Simulation summary

N2 adsorbed on the Mo(110) surface precovered with 1.8 × 10^14 CH2CHCHCH2/cm², 1.12 nm² of surface per periodic cell by rev-vdW-DF2 (remark: the layer has a lower arrangement that the search missed) -> q_ads (Bader) -1.44 e, change in work function due to adsorption 0.02 eV, highest harmonic wavenumber of the adsorbate 1108 cm⁻¹
transition state of the gas-phase ligand exchange Rh(hfac)(CO)2 + SiH(CH3)3 → RhH(CO)2 + Si(CH3)3(OC(CF3)(CHC(CF3)(O))), singlet path; hfac: hexafluoroacetylacetonate by ωB97X-D3(BJ) -> distance between the Rh and O atoms of the bond being broken 2.08 angstrom, MBO(Rh–O) for the breaking bond 0.26, distance between the Si and H atoms of the bond being broken 1.74 angstrom, MBO(Si–H) for the breaking bond 0.40, length of the developing rhodium–hydrogen bond 1.65 angstrom, Mayer bond order of the forming Rh-H bond 0.49
clean α-Al2O3(0001), N atom (bonded to 2 C and Ta, and to Al of the surface; N-C 1.49 Å, N-Ta 2.22 Å, N-surface Al 1.99 Å) of intact adsorbed Ta(NMe2)5, adsorbed at a surface density of 0.73 × 10¹⁴ per cm² by HSE06 ΔSCF on r2SCAN+rVV10 geometries (remark: its lab check passed, but had no case like this; partly dissociated, with a bond stretched by over 18%; at best metastable, as a reacted form is lower) -> N 1s core ionization energy (relative to the vacuum level of the surface with no adsorbate, calibrated using one experimental peak) 404.38 eV
ruthenium solute at the Σ5 (310)[001] coincidence-site-lattice symmetric tilt boundary in bcc tungsten, solute concentration at the boundary of 1 atom/0.79 nm² by r²SCAN (remark: this method missed its lab check) -> solute binding energy at the most stable site relative to a substitutional site in bulk W, negative if bound -1.04 eV